Calculated properties

Q: What does LAK on r2SCAN geometries give for an O atom (bonded to 1 In and 2 Ga; 3.13 Å from the defect) at interstitial H (charge -1; as a hydroxyl; nearest metals Ga at 2.4 Å, In at 2.7 Å, Ga at 2.8 Å, Ga at 3.1 Å and Ga at 3.2 Å) in amorphous InGaO_x (In/Ga = 1/2) (remark: such values missed their lab check; a learned potential made the glass; metals trap two of the electrons, and in HSE06 such forms are almost never as stable as charge +1; includes a lasting rearrangement of the glass)?
A: The ¹⁷O QCC (C_Q) is 4.80 MHz.

Q: What does optB86b-vdW on r2SCAN geometries give for a Cr substitutional on Nb (Cr_{Nb}) in niobium disilicide (NbSi₂) (space group #180) (rich limits set by the pure elements or spontaneous vacancies, ignoring other compounds) (remark: not checked against measurements)?
A: The solution energy of Cr under Nb-rich conditions, relative to bulk Cr is 1.31 eV and the solution energy of Cr under Si-rich conditions, relative to bulk Cr is -0.28 eV.

Task: estimate the hybrid DFT (HSE06) result for the N-Hf pair (N_{O}–Hf_{Al}) in α-aluminum oxide (space group #167) (charge -1, spin 1/2, about C1 symmetry, nucleus: Al with 6 O at 1.81 to 1.99 Å, 3.58 Å from the atom with the most spin) (remark: the isotropic part lacks core polarization).
Answer: aluminum-27 A-tensor principal value closest to zero 17.8 MHz, intermediate-magnitude principal value of the ²⁷Al hyperfine tensor 18.1 MHz and largest-magnitude principal component of A(²⁷Al) 20.3 MHz

Q: What does LC-ωPBE-D3(BJ)/SMD//B3LYP-D4 give for the oxidative attack of CH3C(O)OOH on the Si–H bond of the SiGeSn model cluster Si(SiH₃)(SnH₃)(OH)-H in aqueous solution (3 further explicit waters, etchant at 1 mol/L, multistep oxidation) (remark: this method missed its lab check)?
A: The effective activation Gibbs energy at 25 °C (maximum rise above the lowest preceding minimum, reactants included) is 115.3 kJ mol⁻¹ and the log10(k_Eyring/s⁻¹) per bond at 25 °C with 1 mol/L etchant is -7.4.